DFT results

## Ba1.875Sr1.125GeO in Pnma, random alloy
HSE06 results
bandgap calculated with spin–orbit coupling (SOC): 0.59 eV
calculated band gap bowing parameter: 0.15 eV

## ZnInGaO4 in R3m, Hf on Zn's site, in the growth that favours it most
r²SCAN with HSE06 band edges results
remark: further charges may be stable
formation energy E_f of the defect with charge +2 for a Fermi level at the top of the valence band: -4.70 eV
formation energy E_f of the defect with charge +1 for a Fermi level at the top of the valence band: -1.80 eV
formation energy E_f of the defect with charge 0 for a Fermi level at the top of the valence band: 1.18 eV

## MnP2S6 in C2
r²SCAN+rVV10 results
root-mean-square displacement of Mn along one axis at 0 K: 0.043 Å
root-mean-square displacement of P along one axis at 0 K: 0.047 Å
root-mean-square displacement of S along one axis at 0 K: 0.055 Å

## Mg4RhPt in C2/m
r2SCAN results
V_zz(Rh): 0.40 ×10²¹ V/m²
EFG asymmetry (Rh): 0.74
V_zz(Pt): -10.2 ×10²¹ V/m²
EFG asymmetry (Pt): 0.33

## diamond (C), Zn on a lattice site, defect formation energy minimized over growth conditions
r²SCAN with HSE06 band edges results
formation energy with the Fermi level at midgap: 9.39 eV

## Ga6 Ir1 Mg2 in P-3m1, Ir-193 Mossbauer data
r2SCAN results
QS(Ir): -1.94 mm/s
V_zz(Ir): -12.6 ×10²¹ V/m²
EFG asymmetry (Ir): 0.00

## Ba3 Ir2 O9 Sc1 in P-3m1
r2SCAN results
spin-wave stiffness: 360 meV Å²
exchange stiffness constant: 2.2 pJ/m

## Ag1 Br8 Cs2 Hg2 in C2/m
r²SCAN+rVV10 results
V_zz(Ag): 4.74 ×10²¹ V/m²